DFT results

Na3 O8 Sc1 V2 (P-3m1, trigonal) / r²SCAN / magnetic moment: 0.00 μB per atom
S1 Se1 Zr1(10-1) slab (C2/m, monoclinic) / r²SCAN+rVV10 / surface energy per unit area: 0.25 J m⁻²
Pd3 Se4 Th1(110) slab (Pm-3n, cubic), same orientation, cut at a different position / r²SCAN+rVV10 / surface energy per unit area: 0.84 J m⁻²
Se4 Te1 Zn5 (R3m, rhombohedral) / r²SCAN+rVV10 / formation enthalpy: -0.75 eV atom⁻¹
Be1 I14 Pb6 (R3, rhombohedral) / r²SCAN+rVV10 / formation enthalpy: -0.68 eV atom⁻¹
ZnTe, doped with 10^19.95 cm⁻³ As, grown at 1000 °C with anion share 0.22 / HSE (33% exact exchange) defect energies in mass action / log10 of the free hole concentration p in cm⁻³: 19.86 / log10 of the compensating charge density in cm⁻³: 19.02 / supersaturation expressed as a chemical potential difference: 0.0589 eV
Ge3 Nb1 Ti4 (P-31m, trigonal) / r²SCAN / atomic volume: 16.4 Å3/atom
Si: silicon with 1 Cu and 1 Li added, in charge state +1, structure 55c2ae / r²SCAN / total energy change from the initial state: -1.24 eV